Simulation summary

Formula & Theory & Remark & Result \\
\hline
Si0.78125Ge0.21875/Si0.96875Ge0.03125 on Si0.9375Ge0.0625(001) & HSE06+SOC & - & conduction band offset ΔE$_c$ (positive if lower in Si$_{0.78125}$Ge$_{0.21875}$) -0.082 eV; valence band offset ΔE$_v$ (positive if lower in Si$_{0.96875}$Ge$_{0.03125}$) 0.187 eV; calculated energy gap of Si$_{0.78125}$Ge$_{0.21875}$ 0.985 eV; calculated energy gap of Si$_{0.96875}$Ge$_{0.03125}$ 1.090 eV \\
junction between In$_{0.5625}$Ga$_{0.4375}$As$_{0.5}$P$_{0.5}$ and InGaP (93.75% In) grown on InP(001) & HSE06+SOC & - & conduction band offset ΔE$_c$ (positive if lower in In$_{0.5625}$Ga$_{0.4375}$As$_{0.5}$P$_{0.5}$) 0.096 eV; valence band offset ΔE$_v$ (positive if lower in In$_{0.9375}$Ga$_{0.0625}$P) 0.270 eV; calculated energy gap of In$_{0.5625}$Ga$_{0.4375}$As$_{0.5}$P$_{0.5}$ 1.000 eV; calculated energy gap of In$_{0.9375}$Ga$_{0.0625}$P 1.365 eV \\
junction between Hg$_{0.0625}$Zn$_{0.1875}$Mg$_{0.75}$S$_{0.625}$Te$_{0.375}$ and HgCdS (56.25% Hg) grown on InP(001) & HSE06+SOC & - & conduction band offset ΔE$_c$ (positive if lower in Hg$_{0.0625}$Zn$_{0.1875}$Mg$_{0.75}$S$_{0.625}$Te$_{0.375}$) -1.487 eV; valence band offset ΔE$_v$ (positive if lower in Hg$_{0.5625}$Cd$_{0.4375}$S) 0.270 eV; calculated energy gap of Hg$_{0.0625}$Zn$_{0.1875}$Mg$_{0.75}$S$_{0.625}$Te$_{0.375}$ 2.262 eV; calculated energy gap of Hg$_{0.5625}$Cd$_{0.4375}$S 1.044 eV \\
junction between ZnS$_{0.625}$Se$_{0.0625}$Te$_{0.3125}$ and HgMgS (12.5% Hg) grown on GaAs(001) & HSE06+SOC & - & conduction band offset ΔE$_c$ (positive if lower in ZnS$_{0.625}$Se$_{0.0625}$Te$_{0.3125}$) -0.222 eV; valence band offset ΔE$_v$ (positive if lower in Hg$_{0.125}$Mg$_{0.875}$S) 1.498 eV; calculated energy gap of ZnS$_{0.625}$Se$_{0.0625}$Te$_{0.3125}$ 2.139 eV; calculated energy gap of Hg$_{0.125}$Mg$_{0.875}$S 3.415 eV \\
junction between Hg$_{0.5}$Cd$_{0.5}$S$_{0.9375}$Se$_{0.0625}$ and Zn$_{0.25}$Cd$_{0.0625}$Mg$_{0.6875}$Se grown on InP(001) & HSE06+SOC & - & conduction band offset ΔE$_c$ (positive if lower in Hg$_{0.5}$Cd$_{0.5}$S$_{0.9375}$Se$_{0.0625}$) 1.482 eV; valence band offset ΔE$_v$ (positive if lower in Zn$_{0.25}$Cd$_{0.0625}$Mg$_{0.6875}$Se) 0.373 eV; calculated energy gap of Hg$_{0.5}$Cd$_{0.5}$S$_{0.9375}$Se$_{0.0625}$ 1.117 eV; calculated energy gap of Zn$_{0.25}$Cd$_{0.0625}$Mg$_{0.6875}$Se 2.972 eV \\
junction between SiGe (87.5% Ge) and Si$_{0.25}$Ge$_{0.71875}$Sn$_{0.03125}$ grown on Ge(001) & HSE06+SOC & - & conduction band offset ΔE$_c$ (positive if lower in Si$_{0.125}$Ge$_{0.875}$) -0.046 eV; valence band offset ΔE$_v$ (positive if lower in Si$_{0.25}$Ge$_{0.71875}$Sn$_{0.03125}$) 0.044 eV; calculated energy gap of Si$_{0.125}$Ge$_{0.875}$ 0.811 eV; calculated energy gap of Si$_{0.25}$Ge$_{0.71875}$Sn$_{0.03125}$ 0.809 eV \\
BaTiO3/PbSn0.25Ti0.75O3 on PbSn0.25Ti0.75O3(001) & a dielectric-dependent hybrid+SOC & this method failed a lab check: barrier for electrons & conduction band offset ΔE$_c$ (positive if lower in BaTiO$_3$) 0.017 eV \\
In0.25Ga0.75As0.625P0.375/Al0.5625Ga0.4375As0.5625P0.4375 on GaAs(001) & HSE06+SOC & - & conduction band offset ΔE$_c$ (positive if lower in In$_{0.25}$Ga$_{0.75}$As$_{0.625}$P$_{0.375}$) 0.145 eV; valence band offset ΔE$_v$ (positive if lower in Al$_{0.5625}$Ga$_{0.4375}$As$_{0.5625}$P$_{0.4375}$) 0.344 eV; calculated energy gap of In$_{0.25}$Ga$_{0.75}$As$_{0.625}$P$_{0.375}$ 1.380 eV; calculated energy gap of Al$_{0.5625}$Ga$_{0.4375}$As$_{0.5625}$P$_{0.4375}$ 1.868 eV \\
junction between AlGaAs (75% Al) and In$_{0.1875}$Ga$_{0.8125}$As$_{0.5625}$P$_{0.4375}$ grown on GaAs(001) & HSE06+SOC & - & conduction band offset ΔE$_c$ (positive if lower in Al$_{0.75}$Ga$_{0.25}$As) -0.176 eV; valence band offset ΔE$_v$ (positive if lower in In$_{0.1875}$Ga$_{0.8125}$As$_{0.5625}$P$_{0.4375}$) -0.262 eV; calculated energy gap of Al$_{0.75}$Ga$_{0.25}$As 1.961 eV; calculated energy gap of In$_{0.1875}$Ga$_{0.8125}$As$_{0.5625}$P$_{0.4375}$ 1.522 eV \\
junction between Al$_{0.625}$Ga$_{0.375}$As$_{0.875}$P$_{0.125}$ and AlGaAs (68.75% Al) grown on Al$_{0.6875}$Ga$_{0.3125}$As(001) & HSE06+SOC & - & conduction band offset ΔE$_c$ (positive if lower in Al$_{0.625}$Ga$_{0.375}$As$_{0.875}$P$_{0.125}$) 0.030 eV; valence band offset ΔE$_v$ (positive if lower in Al$_{0.6875}$Ga$_{0.3125}$As) 0.005 eV; calculated energy gap of Al$_{0.625}$Ga$_{0.375}$As$_{0.875}$P$_{0.125}$ 1.933 eV; calculated energy gap of Al$_{0.6875}$Ga$_{0.3125}$As 1.968 eV \\
junction between Ge and HgZnS (50% Hg) grown on GaAs(110) & HSE06+SOC & this method failed a lab check: barrier for electrons & conduction band offset ΔE$_c$ (positive if lower in Ge) -0.626 eV \\
junction between ZnMgS (6.25% Zn) and ZnMgSe (93.75% Zn) grown on GaAs(001) & HSE06+SOC & - & conduction band offset ΔE$_c$ (positive if lower in Zn$_{0.0625}$Mg$_{0.9375}$S) -0.484 eV; valence band offset ΔE$_v$ (positive if lower in Zn$_{0.9375}$Mg$_{0.0625}$Se) -1.527 eV; calculated energy gap of Zn$_{0.0625}$Mg$_{0.9375}$S 4.382 eV; calculated energy gap of Zn$_{0.9375}$Mg$_{0.0625}$Se 2.371 eV \\